compound, case, theory, remark, result
"tris(N,N'-diisopropylformamidinato)indium adsorbed on α-cristobalite SiO2(101) with 4.9 single silanols per nm²", "adsorbed without dissociation, 0.61/nm²", RPBE-D3//r2SCAN+rVV10, the same calculation in r2SCAN+rVV10 missed its lab check, "energy of adsorption, negative when adsorption is favorable -1.01 eV"
MoCl5 adsorbed on bare bixbyite Y2O3(111), "coverage 0.52 per nm², intact", RPBE-D3//r2SCAN+rVV10, "not checked against measurements; at best metastable, as a reacted form is lower in r2SCAN+rVV10", "energy of adsorption, negative when adsorption is favorable -3.82 eV"
aniline adsorbed on bare AlN(10-10), "coverage 1.08 per nm², intact", r2SCAN+rVV10, not checked against measurements, "energy of adsorption, negative when adsorption is favorable -2.33 eV"
"NMe3 adsorbed on TiN(111), with a full layer of O in the places of the next N, and H on one O in three", "adsorbed without dissociation, 1.08/nm²", r2SCAN+rVV10, not checked against measurements; an idealized termination, "energy of adsorption, negative when adsorption is favorable -1.14 eV"
atomic F adsorbed on bare α-MoO3(010), coverage 0.77 per nm², RPBE-D3//r2SCAN+rVV10, not checked against measurements, "energy of adsorption, negative when adsorption is favorable -0.60 eV; adsorption energy per half F₂ molecule consumed, free F₂ as reference 0.38 eV"
SiClF₃ adsorbed on the (010) surface of NiSi with mixed Ni/Si termination (lattice parameters b < a < c), -, RPBE//rev-vdW-DF2, the same calculation in rev-vdW-DF2 missed its lab check, E_ad (negative = bound) 0.16 eV; formation energy w.r.t. HF(g) + SiH₄(g) + HCl(g) + H₂(g) -4.00 eV
SnCl₄ precursor or reactant on a fluorinated α-Al₂O₃(0001) surface with 15.3 bridging fluorine atoms per nm², "adsorbed without dissociation, 0.73/nm²", rev-vdW-DF2//r2SCAN+rVV10, not checked against measurements, "energy of adsorption, negative when adsorption is favorable -0.30 eV"
atomic chlorine adsorbed on iridium (111) with chlorine preadsorbed at 6.8 atoms/nm², in-plane cell area 1.03 nm², r2SCAN+rVV10//rev-vdW-DF2, the same calculation in rev-vdW-DF2 missed its lab check on clean surfaces, E_ad (negative = bound) -3.02 eV; ΔE_ads relative to the clean surface (positive = weaker adsorption) 0.38 eV
"CF₂ adsorbed on chlorinated m-HfO₂(1̄11) (2.3 nm⁻² terminal Cl, 6.9 nm⁻² bridging Cl)", "adsorbed without dissociation, 0.76/nm²", rev-vdW-DF2//r2SCAN+rVV10, "not checked against measurements; at best metastable, as a reacted form is lower in r2SCAN+rVV10", "energy of adsorption, negative when adsorption is favorable -0.33 eV"
WOF₄/W(110), -, r2SCAN+rVV10//rev-vdW-DF2, the same calculation in rev-vdW-DF2 missed its lab check, "E_ad (negative = bound) -3.40 eV; energy of formation from W(s), HF(g), H₂O(g) and H₂(g) -5.48 eV"
SiH3(NMe2) adsorbed on amorphous InGaZnO4 with 6.9 OH per nm², "coverage 0.86 per nm², intact", HSE06-D3//r2SCAN+rVV10, "not checked against measurements; partly dissociated, with a bond stretched by over 18%; one small patch, and a learned potential made the glass; the surface is metastable, as it has a lower form", "energy of adsorption, negative when adsorption is favorable -1.29 eV"
acetic acid adsorbed on β-Si3N4(0001) with 6.0 OH and 6.0 NH per nm², "adsorbed without dissociation, 0.67/nm²", rev-vdW-DF2//r2SCAN+rVV10, "not checked against measurements; the surface is metastable, as it has a lower form", "energy of adsorption, negative when adsorption is favorable -0.73 eV"
ZrCp(NMe2)3 adsorbed on bare monoclinic ZrO2(-111), "adsorbed without dissociation, 0.75/nm²", HSE06-D3//r2SCAN+rVV10, not checked against measurements, "energy of adsorption, negative when adsorption is favorable -3.03 eV"
cyclo-C(CH₂)CHCHCHCH adsorption structure on Rh(211), -, optB88-vdW//rev-vdW-DF2, the same calculation in rev-vdW-DF2 missed its lab check, E_ad (negative = bound) -3.58 eV; formation energy referenced to gas-phase CH₄ and H₂ 4.19 eV
adsorbed NF₃ on a bare β-Ga₂O₃ (010) surface, "adsorbed without dissociation, 0.73/nm²", r2SCAN+rVV10, "not checked against measurements; the surface is metastable, as it has a lower form; at best metastable, as a reacted form is lower in r2SCAN+rVV10", "energy of adsorption, negative when adsorption is favorable -0.53 eV"
"MeOH adsorbed on fluorinated rutile TiO2(110), with 5.2 terminal F and 5.2 bridging F per nm²", "coverage 0.87 per nm², intact", HSE06-D3//r2SCAN+rVV10, "not checked against measurements; depends on the slab's thickness; the surface is metastable, as it has a lower form", "energy of adsorption, negative when adsorption is favorable -0.48 eV"
NH₃ on the bare p(2×2)-reconstructed Si(100) surface with buckled dimers, "adsorbed without dissociation, 0.85/nm²", RPA@PBEsol//r2SCAN+rVV10, the same calculation in CCSD(T)-corrected RPA+rSE missed its lab check, "energy of adsorption, negative when adsorption is favorable -1.45 eV"
NH₂ on clean Al(111), "adsorbed without dissociation, 0.91/nm²", RPA@PBEsol//r2SCAN+rVV10, not checked against measurements, "energy of adsorption, negative when adsorption is favorable -3.03 eV"
"dicobalt hexacarbonyl tert-butylacetylene adsorbed on Si0.5Ge0.5(100)-(2×1), with one H on each dimer atom", "coverage 0.41 per nm², intact", HSE06-D3//r2SCAN+rVV10, not checked against measurements; one random arrangement of the alloy, "energy of adsorption, negative when adsorption is favorable -0.73 eV"
"SiH₄ on GaAs(100)-(2×2) whose top layer is As dimers, each capped by one H", "adsorbed without dissociation, 0.78/nm²", HSE06-D3//r2SCAN+rVV10, not checked against measurements, "energy of adsorption, negative when adsorption is favorable -0.38 eV"
"HfCp2Me2 adsorbed on Ru(0001), with a full layer of H in fcc hollows", "coverage 0.99 per nm², intact", rev-vdW-DF2, not checked against measurements, "energy of adsorption, negative when adsorption is favorable -0.60 eV"
"SiMe2(NMe2)2 adsorbed on Mo(110), with half a layer of O in threefold hollows (2×1)", "adsorbed without dissociation, 0.89/nm²", rev-vdW-DF2, not checked against measurements, "energy of adsorption, negative when adsorption is favorable -0.90 eV"
dicobalt hexacarbonyl tert-butylacetylene adsorbed on a free sheet of graphene, "adsorbed without dissociation, 0.77/nm²", RPBE-D3//r2SCAN+rVV10, not checked against measurements, "energy of adsorption, negative when adsorption is favorable -0.73 eV"
"MeOH adsorbed on Ge(100)-(2×1), with one OH and one H on each dimer, and every OH on the same side of the row", "adsorbed without dissociation, 0.78/nm²", rev-vdW-DF2//r2SCAN+rVV10, not checked against measurements, "energy of adsorption, negative when adsorption is favorable -0.74 eV"